DFT-r2SCAN gives CuPd₂Sc₃ (P3̄m1) an electrons per atom (filled shells, Sc 3d) of 1.8, a band centre from the Fermi level (filled shells, Sc 3d) of -2.24 eV, an electrons per atom (filled shells, Pd 4d) of 9.3, a band centre from the Fermi level (filled shells, Pd 4d) of -3.75 eV, an electrons per atom (filled shells, Cu 3d) of 9.7 and a band centre from the Fermi level (filled shells, Cu 3d) of -3.29 eV.
DFT-r2SCAN predicts that Rb2KCrH6 (Fm-3m) has a mean Bader basin volume (Rb) of 27.8 Å³, a mean Bader basin volume (K) of 20.9 Å³, a mean Bader basin volume (Cr) of 11.4 Å³ and a mean Bader basin volume (H) of 12.4 Å³.
DFT-r2SCAN gives Rh₄NbZr₅ (P4/mmm) a field gradient Vzz (Nb) of 10.1 ×10²¹ V/m², a field gradient's asymmetry (Nb) of 0.00, a quadrupole coupling size (Nb) of 77.9 MHz and a highest NQR line (Nb) of 13.0 MHz.
r²SCAN+U gives W₈Sn₅O₂₂ (P6₃/m) an energy of formation of -1.84 eV per atom.
DFT-r2SCAN gives Al₂Au₃Cu₂ (C2/m) a width of hyperbolic range of 0.00 eV and a mean interband ε2 from 800 to 2500 nm of 38.
DFT-r2SCAN gives Ni₃Cu₂Se₈ (C2/m) a reflectance (450 nm) of 53 %, a reflectance (550 nm) of 58 %, a reflectance (633 nm) of 59 % and a reflectance (650 nm) of 58 %.
r²SCAN+rVV10 predicts that InLa₂SrO (P4/mmm) has a resistivity times mean free path along worst axis of 35.4 ×10⁻¹⁶ Ω m².
DFT-r2SCAN predicts that Sn₂AlLa₉ (P4/mmm) has a nearest neighbours (La–Al) of 3.53 Å, a nearest neighbours (La–La) of 3.53 Å and a nearest neighbours (La–Sn) of 3.56 Å.
DFT-r2SCAN gives MgH₂F₆ (C2/c) a volume of 10.5 Å³ per atom.
DFT-r2SCAN gives Zn₃AuCa (Cmcm) a states at the Fermi level per eV per atom of its element (Ca 3d) of 0.60, a states at the Fermi level per eV per atom of its element (Au 5d) of 0.061 and a states at the Fermi level per eV per atom of its element (Zn 3d) of 0.007.
DFT-r2SCAN predicts that La3NiRh2InSn2 (Amm2) has a resistivity times mean free path along worst axis of 27.5 ×10⁻¹⁶ Ω m².
r²SCAN+U+rVV10 gives RbTi2Br6 (C2/m) an electron mass (along b) of 2.8 m_e and an electron mass (along a) of 2.9 m_e.
DFT-r2SCAN predicts that Y6Mg23Rh (Fm-3m) has an absorption of a small sphere in water (400 to 700 nm) of 16 μm²/μm³ and an absorption of a small sphere in water (700 to 1350 nm) of 3.4 μm²/μm³.
DFT-r2SCAN gives Pd₁₂Y₄Si (Im3̄m) an interband ε2 (3 eV) of 14 and an interband ε2 (5 eV) of 7.4.
r²SCAN+rVV10 predicts that Bi₅Zn₂Sr₅ (C2/m) has a resistivity times mean free path along worst axis of 302 ×10⁻¹⁶ Ω m².
r²SCAN+U predicts that Sc2HfVO6 (R3) has an electrons per atom (filled shells, Sc 3d) of 1.2, a band centre from the valence band top (filled shells, Sc 3d) of -5.23 eV, an electrons per atom (filled shells, Hf 5d) of 1.7, a band centre from the valence band top (filled shells, Hf 5d) of -5.84 eV, an electrons per atom (filled shells, V 3d) of 3.4 and a band centre from the valence band top (filled shells, V 3d) of -1.03 eV.
r²SCAN+rVV10 predicts that Au₂PtF₈ (P1̄) has an elastic constant (C24) of 1.4 GPa, an elastic constant (C25) of 0.9 GPa, an elastic constant (C26) of 7.1 GPa, an elastic constant (C34) of 4.7 GPa, an elastic constant (C35) of 7.2 GPa and an elastic constant (C36) of 7.1 GPa.
DFT-r2SCAN gives AlLaCa (R3̄m) a quadrupole coupling size (La) of 11.0 MHz, a highest NQR line (La) of 2.35 MHz, a field gradient Vzz (Al) of 0.62 ×10²¹ V/m², a field gradient's asymmetry (Al) of 0.00, a quadrupole coupling size (Al) of 2.19 MHz and a highest NQR line (Al) of 0.658 MHz.
DFT-r2SCAN predicts that AlZn₂SrGe (I4mm) has an energy of formation of -0.38 eV per atom.
DFT-r2SCAN gives NbTaTi₄ (P1̄) a states at the Fermi level per eV per atom of its element (Ti 3d) of 1.24, a states at the Fermi level per eV per atom of its element (Ta 5d) of 0.80 and a states at the Fermi level per eV per atom of its element (Nb 4d) of 0.92.
DFT-r2SCAN gives Y6Al2Bi (Immm) a states at the Fermi level of 0.67 per eV per atom.
DFT-r2SCAN predicts that Al₃Ir₂Rh (P4/mmm) has an interband ε2 (3 eV) of 11 and an interband ε2 (5 eV) of 7.1.
r²SCAN+rVV10 gives NbLi₃Se₄ (Pmn2₁) a nearest neighbours (Nb–Se) of 2.40 Å and a nearest neighbours (Li–Se) of 2.55 Å.
DFT-r2SCAN gives Co₅CuTe₈ (F4̄3m) a volume of 21.9 Å³ per atom.